According to rev-vdW-DF2, an ordered monolayer of the amine C4H11N (R-NH2 → RNH2*, R = butyl) on bare Rh(111) (4.6 molecules per nm², 2 per cell) (remark: this kind of calculation missed its lab check) has a monolayer thickness (from the uncoated surface's top atom to the molecules', not counting H) of 6.9 Å. At the rev-vdW-DF2 level, an ordered monolayer of the carboxylic acid C7HF5O2 (R-COOH → RCOO* + H*, R = pentafluorophenyl, H* on a surface anion) on bare wurtzite ZnO(10-10) (2.39 molecules per nm², 2 per cell) (remark: this kind of calculation missed its lab check) shows a monolayer thickness (from the uncoated surface's top atom to the molecules', not counting H) of 5.0 Å. At the rev-vdW-DF2 level, an ordered monolayer of the phosphonic acid C6H7O3P (R-PO(OH)2 → RPO3H* + H*, R = phenyl, H* on a surface anion) on clean α-Al2O3(1-102) surface (molecular coverage 4.11 nm⁻², 2 per periodic cell) (remark: this kind of calculation missed its lab check; protons moved, so the layer isn't quite the equation's product) shows a monolayer thickness (from the uncoated surface's top atom to the molecules', not counting H) of 6.3 Å. According to rev-vdW-DF2, an ordered monolayer of the phosphonic acid C8H19O3P (R-PO(OH)2 → RPO3H* + H*, R = octyl, H* on a surface anion) on bare monoclinic ZrO2(001) (3.73 molecules per nm², 1 per cell) (remark: this kind of calculation missed its lab check) has a monolayer thickness (from the uncoated surface's top atom to the molecules', not counting H) of 8.8 Å. At the rev-vdW-DF2 level, an ordered monolayer of the silanetriol C18H40O3Si (O-H* + R-Si(OH)3 → O-Si(OH)2R* + H2O, R = octadecyl) on hydroxylated rutile SnO2(110), with 4.7 terminal OH and 4.7 bridging OH per nm² (4.66 molecules per nm², 2 per cell) (remark: this kind of calculation missed its lab check; sensitive to the slab's thickness; the silanes aren't cross-linked) shows a monolayer thickness (from the uncoated surface's top atom to the molecules', not counting H) of 20.6 Å. According to rev-vdW-DF2, an ordered monolayer of the thiol C10H5F17S (R-SH → RS* + ½ H2, R = 1H,1H,2H,2H-perfluorodecyl) on Al(111) (clean surface) (molecular coverage 2.9 nm⁻², 1 per periodic cell) (remark: this kind of calculation missed its lab check) has a monolayer thickness (from the uncoated surface's top atom to the molecules', not counting H) of 11.6 Å.